Computed values

Q: What does r²SCAN give for ZnCd3Te2Se2 (P21)?
A: The ρ is 5.64 g/cm3, the formation energy ΔE_cp relative to the most competing phases is 27 meV atom⁻¹ and the cohesive energy per atom is 2.45 eV per atom.

Task: estimate the r2SCAN+U result for Fe2SrO4 (P-1).
Answer: ρ 4.77 g/cm3 and formation energy ΔE_cp relative to the most competing phases 50 meV atom⁻¹

Q: What does r²SCAN give for SnMnMg (P4/nmm)?
A: The ρ is 5.23 g/cm3, the formation energy ΔE_cp relative to the most competing phases is -6 meV atom⁻¹, the cohesive energy per atom is 2.90 eV per atom and the DOS at the Fermi level is 0.35 per eV per atom.

Q: What does r²SCAN give for MoMg3Li5O8F (R3)?
A: The ρ is 3.58 g/cm3 and the cohesive energy per atom is 4.92 eV per atom.

Q: What does vdW-DF-cx give for CuI (copper iodide) (Fm-3m)?
A: The ρ is 7.07 g/cm3 and the formation energy ΔE_cp relative to the most competing phases is 189 meV atom⁻¹.
When CuI (marshite, F-43m) is measured, the density is 5.63 g/cm³.

Q: What does r2SCAN+D4 give for N2S3O2 (C2/c)?
A: The ρ is 2.18 g/cm3 and the formation energy ΔE_cp relative to the most competing phases is 312 meV atom⁻¹.

Task: estimate the r2SCAN+rVV10 result for Tl2S (Fd-3m).
Answer: ρ 8.12 g/cm3, formation energy ΔE_cp relative to the most competing phases 13 meV atom⁻¹ and cohesive energy per atom 3.00 eV per atom
When Tl2S (R-3) is measured, the density is 8.39 g/cm³ (298 K) and the cohesive energy is 2.52 eV per atom (heats of formation).

Q: What does r²SCAN give for TaHfCdRbO6 (P21/m)?
A: The ρ is 8.31 g/cm3, the formation energy ΔE_cp relative to the most competing phases is 68 meV atom⁻¹ and the cohesive energy per atom is 6.07 eV per atom.

Task: estimate the r²SCAN result for ZnCu2O4 (Fd-3m) (treated as non-magnetic).
Answer: ρ 6.00 g/cm3, cohesive energy per atom 3.73 eV per atom and DOS at the Fermi level 1.231 per eV per atom

Q: What does r²SCAN give for K2Rb4Kr3Te3 (I4/mmm)?
A: The ρ is 3.62 g/cm3, the formation energy ΔE_cp relative to the most competing phases is 40 meV atom⁻¹ and the cohesive energy per atom is 1.85 eV per atom.

Task: estimate the r²SCAN result for Sr3Mg3W2O12 (Ia-3d).
Answer: ρ 5.61 g/cm3 and cohesive energy per atom 5.94 eV per atom

Q: What does r2SCAN+U give for Ti2CaO4 (I41/a)?
A: The ρ is 3.75 g/cm3.

Q: What does r2SCAN+U give for Ru2CoO6 (P-31m)?
A: The ρ is 6.19 g/cm3 and the formation energy ΔE_cp relative to the most competing phases is 56 meV atom⁻¹.

Task: estimate the r2SCAN+rVV10 result for VNaCs2I6 (C2/m).
Answer: ρ 4.50 g/cm3, formation energy ΔE_cp relative to the most competing phases 18 meV atom⁻¹ and cohesive energy per atom 2.93 eV per atom

Task: estimate the r2SCAN+rVV10 result for Zr2SbSe5I (P21/m) (treated as non-magnetic).
Answer: ρ 5.36 g/cm3 and cohesive energy per atom 4.45 eV per atom

Task: estimate the r²SCAN result for Th3Gd2O9 (P-3m1).
Answer: ρ 9.44 g/cm3, formation energy ΔE_cp relative to the most competing phases 35 meV atom⁻¹ and cohesive energy per atom 7.66 eV per atom

Task: estimate the r²SCAN result for Rh6ZrSi3P (P-6m2).
Answer: ρ 8.88 g/cm3, formation energy ΔE_cp relative to the most competing phases 36 meV atom⁻¹, cohesive energy per atom 6.02 eV per atom and DOS at the Fermi level 0.40 per eV per atom

Q: What does r²SCAN give for NaZnN (P4/nmm)?
A: The ρ is 4.51 g/cm3 and the cohesive energy per atom is 2.49 eV per atom.

Task: estimate the r2SCAN+rVV10 result for RhPt2Te4 (P-3m1).
Answer: ρ 10.65 g/cm3, cohesive energy per atom 4.33 eV per atom and DOS at the Fermi level 0.54 per eV per atom

Task: estimate the r2SCAN+rVV10 result for Na2PbI4 (Cmmm).
Answer: ρ 4.83 g/cm3, formation energy ΔE_cp relative to the most competing phases 2 meV atom⁻¹ and cohesive energy per atom 2.75 eV per atom

Task: estimate the r2SCAN+U result for Ni3ZnO6 (R3).
Answer: ρ 6.08 g/cm3

Task: estimate the r²SCAN result for SnRh3 (I4/mmm) (treated as non-magnetic).
Answer: ρ 11.75 g/cm3, cohesive energy per atom 5.16 eV per atom and DOS at the Fermi level 1.45 per eV per atom

Q: What does r²SCAN give for Os2CoMo (Cmcm)?
A: The ρ is 16.63 g/cm3, the formation energy ΔE_cp relative to the most competing phases is 35 meV atom⁻¹, the cohesive energy per atom is 6.65 eV per atom and the DOS at the Fermi level is 0.48 per eV per atom.

Task: estimate the GGA-PBE result for NaAuSn (Pnma).
Answer: ρ 7.73 g/cm3, formation energy ΔE_cp relative to the most competing phases -60 meV atom⁻¹, cohesive energy per atom 2.80 eV per atom and DOS at the Fermi level 0.26 per eV per atom